Simulation summary

polar orthorhombic (Pca21) Hf0.5Zr0.5O2 with La on 6.25% of the cation sites, Ge on 3.12% of the cation sites and compensating vacancies on 1.56% of the O sites, stress-free, one quasi-random Zr15Hf14La2GeO63 cell, uniform polarization reversal with oxygen crossing the cation planes, through Pbcm
functional: HSE06 on r2SCAN+rVV10 geometries
remark: not checked against measurements
ferroelectric switching barrier: 164.8 meV per formula unit

aqueous conversion of [Au(CH2N5)(H2O)] (linear, singlet, ligand bound by 1 ring N) to [Au(CH3N5)(OH)] (linear, singlet, ligand bound by 1 ring N, protonated at ring N), balanced by liquid water; ligand, in any protonation state: 5-aminotetrazolate
functional: LC-ωPBE-D3(BJ)/SMD//B3LYP-D4 with no outer waters
remark: not checked against measurements
standard Gibbs energy difference (products − reactants) at 25 °C: -2.5 kJ/mol

CH₂C(CH₂)CCH* on mixed Ru/Si-terminated RuSi(110) (CsCl structure)
functional: rev-vdW-DF2
d(C_ads–Si_surf), shortest: 1.91 Å
d(C_ads–Ru_surf), shortest: 2.21 Å
largest C-C bond length inside the adsorbate: 1.52 Å

hydroxylated α-cristobalite SiO₂(101) (single silanols, 4.9 OH/nm²), C atom (in C4H12NO3Si; bonded to 2 H, O and N) of the adsorbed product of the step O-SiMe2(NMe2)* + O3 → O-SiMe2(NMeCH2-OOOH)* (earlier: SiMe2(NMe2)2 binds at O-H and loses NMe2 as HNMe2), adsorption density 0.61 nm⁻²
functional: r2SCAN+rVV10
remark: the product may have lower forms
d_min(C–H): 1.09 Å
d_max(C–H): 1.10 Å
bonded C–O distance: 1.41 Å
bonded C–N distance: 1.46 Å
height h above the top non-H atom of the adsorbate-free slab: 2.9 Å

the fourth intermediate in the aqueous cleavage of the Si-O bond of SiF3-OSiF3 (a cluster model of SiO2) by HF2⁻, 3 further explicit waters, etchant at 1 mol/L, associative path; at this point: adduct
functional: B3LYP-D4/C-PCM
Si(central)–O(leaving) bond length: 1.781 Å

amorphous In-Ga-Zn-O (In:Ga:Zn = 1:3:6), O atom (bonded to 1 Ga and 3 Zn; 3.81 Å from the defect) at interstitial H (charge -1; as a hydroxyl; nearest metals Zn at 2.4 Å, Zn at 2.4 Å, In at 2.6 Å, Zn at 2.7 Å and Zn at 2.7 Å)
functional: r²SCAN
remark: such values missed their lab check; a learned potential made the glass; metals trap two of the electrons, and in HSE06 such forms are almost never as stable as charge +1
¹⁷O quadrupole coupling C_Q (eQV_zz/h): -2.15 MHz
quadrupolar asymmetry parameter ηQ: 0.32

tetragonal (P42/nmc) phase of Hf₀.₅Zr₀.₅O₂ doped with Gd on 6.25% of cation sites, with 1.56% of the O sites vacant for charge compensation, lattice-matched to the polar phase's (111) plane under 0% biaxial strain, own minimum-energy orientation, cation disorder from a single Hf₁₅Zr₁₅Gd₂O₆₃ SQS
functional: DFT-LDA
remark: the same calculation in r2SCAN+rVV10 missed its lab check; the tetragonal cell is distorted, and is tetragonal only on average
orientationally averaged static dielectric constant, clamped cell: 34.5
static permittivity normal to the film at fixed strain, with its fourfold axis at about 55° to the film's normal: 34.5
smallest principal value of εr^S (static): 24.3
intermediate principal static dielectric constant at constant strain: 34.2
highest principal static k value at fixed strain: 45.0

amorphous In-Ga-O with In:Ga = 1:5, O atom (bonded to 3 Ga; 3.06 Å from the defect) at interstitial H (charge -1; as H on metal; nearest metals Ga at 1.7 Å, In at 2.0 Å, Ga at 3.1 Å, Ga at 3.2 Å and Ga at 3.2 Å)
functional: r²SCAN
remark: such values missed their lab check; a learned potential made the glass; usually not the lowest form at this charge; includes a lasting rearrangement of the glass; the sign means little, as η is near 1
¹⁷O quadrupole coupling C_Q (eQV_zz/h): 3.96 MHz
quadrupolar asymmetry parameter ηQ: 0.99